{"formula": "Bi3InS6", "sg": "R3m", "xc": "r²SCAN+rVV10", "theoretical density [g/cm³]": 6.16, "decomposition energy ΔEd (compound minus competing phases) [meV/atom]": 42, "atomisation energy per atom [eV atom⁻¹]": 3.37}
{"formula": "IrPd7Bi2Sb6", "sg": "P-3m1, no. 164", "xc": "r²SCAN", "theoretical density [g/cm³]": 10.31, "decomposition energy ΔEd (compound minus competing phases) [meV/atom]": 48, "atomisation energy per atom [eV atom⁻¹]": 3.83, "density of states at the Fermi level [per eV per atom]": 0.55}
{"formula": "KMo3O6", "sg": "P-1, no. 2", "xc": "r²SCAN", "theoretical density [g/cm³]": 4.86, "atomisation energy per atom [eV atom⁻¹]": 5.54, "density of states at the Fermi level [per eV per atom]": 0.131}
{"formula": "ordered IrSn2Ge0.5Si0.5", "sg": "P21, no. 4", "xc": "r²SCAN", "theoretical density [g/cm³]": 9.61, "decomposition energy ΔEd (compound minus competing phases) [meV/atom]": 116, "atomisation energy per atom [eV atom⁻¹]": 4.66, "density of states at the Fermi level [per eV per atom]": 0.32}